Computed values

1. As-site-doped InAs (F-43m) with 5.6×10²⁰ Si atoms per cm³ (3.12% of that sublattice), neutral dopants in a periodic supercell, lattice constants fixed at the undoped r2SCAN+rVV10 values, without SOC: HSE06 on r2SCAN geometries (remark: not checked against measurements) Fermi level below the valence band edge (undoped host with as many holes in rigid bands) 0.190 eV, density of states at the Fermi level (undoped host with as many holes in rigid bands) 4.5e+21 per eV per cm³
2. 2H-MoSe2 (P63/mmc) with V on 2% of the Mo sites (3.2×10²⁰ cm⁻³), bulk layered crystal, periodic array of neutral dopants, at the undoped r2SCAN+rVV10 lattice, no spin-orbit coupling: TASK on r2SCAN+rVV10 geometries (remark: not checked against measurements) Fermi level below the valence band edge (undoped host with as many holes in rigid bands) 0.190 eV, density of states at the Fermi level (undoped host with as many holes in rigid bands) 2.6e+21 per eV per cm³
3. Si3Ge (P-4m2) with Ga on 12.5% of the Ge sites (1.5×10²¹ cm⁻³), ordered alloy, periodic array of neutral dopants, at the undoped r2SCAN lattice, no spin-orbit coupling: TASK on r2SCAN geometries (remark: not checked against measurements) Fermi level below the valence band edge (undoped host with as many holes in rigid bands) 0.479 eV, density of states at the Fermi level (undoped host with as many holes in rigid bands) 5.3e+21 per eV per cm³
4. 4H-SiC (P63mc) with Al on 1.56% of the Si sites (7.6×10²⁰ cm⁻³), periodic array of neutral dopants, site beside 4 C (hexagonal), at the undoped r2SCAN lattice, site symmetry 3m, no spin-orbit coupling: DFT (r2SCAN) (remark: not checked against measurements; another form is close in energy, and other methods may prefer it) Fermi level below the valence band edge (undoped host with as many holes in rigid bands) 0.135 eV, density of states at the Fermi level (undoped host with as many holes in rigid bands) 8.5e+21 per eV per cm³